DFT results

## tetragonal GeSi2N4 (I-42d), neutral N vacancy defect (Vac_{N}), 28-atom supercell, referenced to the pure elements
DFT (PBE) results
defect formation energy: 4.0 eV

## Bi3SbTe6, neutral Te vacancy defect (Vac_{Te}) (site 1 of 6) in a sheet, 20-atom supercell, referenced to the pure elements
DFT-LDA results
remark: doubtful: it includes the strain energy of another functional's geometry
defect formation energy: 1.4 eV

## trigonal Mo3TaS6Se2 (P3m1), neutral Se on the S site (Se_{S}) (site 1 of 6), 36-atom supercell, referenced to the pure elements
PET-OMat-S (machine-learned potential) results
remark: doubtful: it includes the strain energy of another functional's geometry
defect formation energy: 0.4 eV

## orthorhombic WMoS2Te2 (Pmn21), neutral S vacancy defect (Vac_{S}) (site 2 of 2), 24-atom supercell, referenced to the pure elements
PET-OMat-S+D3(BJ) (machine-learned potential) results
defect formation energy: 3.0 eV

## orthorhombic TiGeO4 (Cmmm), neutral O vacancy defect (Vac_{O}) (next to 2 Ge and 1 Ti), 24-atom supercell, referenced to the pure elements
DFT-LDA results
remark: doubtful: it includes the strain energy of another functional's geometry
defect formation energy: 4.6 eV

## H3AlS3 (P212121), neutral S vacancy (site 1 of 3), 28-atom cell, from the pure elements
revPBE+D3(BJ) results
defect formation energy: 2.3 eV

## hexagonal Ti5Si3 (P63/mcm), neutral Si on the Ti site (Si_{Ti}) (8-fold site), 32-site supercell, μ_Si at the Si-rich limit
PET-OMat-S (machine-learned potential) results
defect formation energy: 0.4 eV

## trigonal Ge3Si5 (P3m1), neutral Ge vacancy defect (Vac_{Ge}) (site 3 of 3), 32-site supercell, μ_Ge at the Ge-rich limit
revTPSS results
remark: doubtful: it includes the strain energy of another functional's geometry
defect formation energy: 2.9 eV

## S-MgCuAl2, neutral Al vacancy defect (Vac_{Al}), 32-atom supercell, referenced to the pure elements
DFT (PBE) results
remark: doubtful: it includes the strain energy of another functional's geometry
defect formation energy: 1.7 eV

## tetragonal NaAlSi (P4/nmm), neutral Na vacancy defect (Vac_{Na}), 24-atom supercell, referenced to the pure elements
rSCAN results
remark: doubtful: it includes the strain energy of another functional's geometry
defect formation energy: 1.2 eV

## pyrite-type SiP2 (Pa-3), neutral P vacancy defect (Vac_{P}), 24-site supercell, μ_P at the P-rich limit
DFT (PBEsol) results
defect formation energy: 2.0 eV

## cubic Hg3Te2Br2 (I213), neutral Br vacancy defect (Vac_{Br}), 28-atom supercell, referenced to the pure elements
DFT (PBEsol) results
defect formation energy: 1.9 eV

## monoclinic Hf2ZrTiO8 (Pm), neutral O vacancy defect (Vac_{O}) (next to 2 Hf and 1 Ti), 24-atom supercell, referenced to the pure elements
RPBE results
remark: doubtful: it includes the strain energy of another functional's geometry
defect formation energy: 4.9 eV

## orthorhombic TiVO4 (Cmmm), neutral Ti vacancy defect (Va_{Ti}), +1% biaxial strain in the (001) plane ({001} in the parent tetragonal cell), 24-atom supercell, referenced to the pure elements
DFT-LDA results
remark: doubtful: it includes the strain energy of another functional's geometry
defect formation energy: 8.5 eV

## Sc3AlIn2N6 (P31m), neutral Al-on-In antisite, 36-atom cell, from the pure elements
r2SCAN+D3(BJ) results
remark: doubtful: it includes the strain energy of another functional's geometry
defect formation energy: -2.3 eV

## tetragonal In3P2Sb (I-4m2), neutral Sb on the P site (Sb_{P}), 30-atom supercell, referenced to the pure elements
PBE+D3(BJ) results
remark: doubtful: it includes the strain energy of another functional's geometry
defect formation energy: 0.4 eV

## rhombohedral Ga5AlP2As4 (R3), neutral Al on the Ga site (Al_{Ga}) (next to 4 As), 24-atom supercell, referenced to the pure elements
DFT (PBEsol) results
defect formation energy: -0.2 eV

## Ga7Te10 (R32), neutral Ga vacancy (site 1 of 3), 34-atom cell, Te-rich
MACE-MPA-0+D3(BJ) (machine-learned potential) results
defect formation energy: 1.4 eV

## cubic Y3TlZnP4 (P-43m), neutral Zn vacancy defect (Vac_{Zn}), 36-atom supercell, referenced to the pure elements
DFT (PBE) results
defect formation energy: 2.8 eV

## trigonal Ta3NbSi4C8 (P3m1), neutral Nb on the Si site (Nb_{Si}) (site 2 of 4), 48-atom supercell, referenced to the pure elements
DFT (PBE) results
defect formation energy: 0.6 eV

## tetragonal MgSnP2 (I-42d), neutral Sn vacancy defect (Vac_{Sn}), 32-atom supercell, referenced to the pure elements
SevenNet-0 (machine-learned potential) results
defect formation energy: 3.8 eV

## tetragonal CaCuO2 (P4/mmm), neutral Ca vacancy defect (Vac_{Ca}), 32-atom supercell, referenced to the pure elements
vdW-DF2 results
remark: doubtful: it includes the strain energy of another functional's geometry
defect formation energy: 7.0 eV

## InGaS2, neutral S vacancy (next to 3 In) in a sheet, 36-atom cell, from the pure elements
r2SCAN meta-GGA results
defect formation energy: 2.1 eV

## orthorhombic MgInAlO4 (Imma), neutral In vacancy defect (Vac_{In}), 28-atom supercell, referenced to the pure elements
MACE-MPA-0+D3(BJ) (machine-learned potential) results
defect formation energy: 8.0 eV

## tetragonal Ga3AsSb2 (I-4m2), neutral Ga vacancy defect (Vac_{Ga}) (next to 4 Sb), 30-atom supercell, referenced to the pure elements
DFT (PBEsol) results
defect formation energy: 1.8 eV

## tetragonal SiGe3 (P-4m2), neutral Cu in an interstitial position (Cu_{i}), 32-site supercell, μ_Si at the Si-rich limit
r2SCAN meta-GGA results
defect formation energy: 2.1 eV

## Ag, neutral single vacancy (Vac_{Ag}), 27-atom supercell, referenced to the pure elements
DFT (PBEsol) results
remark: doubtful
defect formation energy: 1.1 eV
experiment: Ag (Fm-3m): vacancy formation energy 1.09 eV (near the melting point, equilibrium measurements)

## trigonal Sn3Se2Te (P-3m1), neutral Sn on the Te site (Sn_{Te}), 24-atom supercell, referenced to the pure elements
DFT (PBE) results
remark: doubtful: it includes the strain energy of another functional's geometry
defect formation energy: 1.3 eV

## bcc Au, neutral single vacancy (Vac_{Au}), 32-atom supercell, referenced to the pure elements
r2SCAN+D4 results
remark: doubtful: it includes the strain energy of another functional's geometry
defect formation energy: 0.8 eV
experiment: Au (Fm-3m): vacancy formation energy 0.94 eV (monovacancy formation enthalpy, quenching)

## MgO (Fm-3m), neutral O vacancy, 54-atom cell, Mg-rich
PET-OMat-S (machine-learned potential) results
defect formation energy: 1.6 eV

## trigonal TiSnS3Se (P3m1), neutral Se vacancy defect (Vac_{Se}), 24-atom supercell, referenced to the pure elements
MACE-MPA-0 (machine-learned potential) results
remark: doubtful: it includes the strain energy of another functional's geometry
defect formation energy: 1.0 eV

## triclinic In4YGaAl6N12 (P1), neutral N vacancy defect (Vac_{N}) (site 2 of 12), 24-atom supercell, referenced to the pure elements
DFT (PBE) results
remark: doubtful: it includes the strain energy of another functional's geometry
defect formation energy: 3.5 eV